DFT results

[r2SCAN+SOC] YSc2AlN4 [R3m]: electron effective mass m* = 0.30 mₑ